| Compound | Space group | System | Functional | Calculated energy band gap [eV] |
|---|---|---|---|---|
| Sr2P2O2Se3 | C2/m | - | WC | 0.56 |
| Ni2Pt3Ti5Ge5 | C2 | at 5 GPa | evGW@r2SCAN | 1.03 |
| Ru4CuGa5 | P4/mmm | - | PBEsol | 0.00 |
| ScTiPbN | P-3m1 | on the lattice of ScTiSnN | LDA | 0.00 |
| Ruddlesden–Popper Nb2SrLi2O7 | I4/mmm | -0.5% biaxial strain in the (001) plane | HSE06 | 3.00 |
| Sn5SiGe6 | P3m1 | -2% biaxial strain in the (0001) plane | HSE06 | 0.00 |
| MoCa2SeO8 | I-4 | +1.8% shear strain between [110] and [001] | DD-RSH-CAM | 7.25 |
| Pt2Sn2TiTe10 | P3m1 | - | LDA | 0.00 |
| ScAgSe2 | P3m1 | on the lattice of ScAgS2 | DD-RSH-CAM+SOC | 1.78 |
| AgC4N3 | Ima2 | at 6 GPa | DSH | 5.10 |
| Hf3Ba4Te10 | I4/mmm | - | r2SCAN | 0.00 |
| Mg7CdSi4 | P-43m | +0.75% shear strain between [110] and [001] | r2SCAN | 0.00 |